Calculations on Cd at the Pb position in tetragonal perovskite PTO with DD-RSH-CAM yield an only stable charge state of 0.00 e.

With DD-RSH-CAM, we obtain for P at the As position in InAl$_{3}$As$_{4}$ [P-43m] (chemically ordered alloy) an only stable charge state of 0.00 e.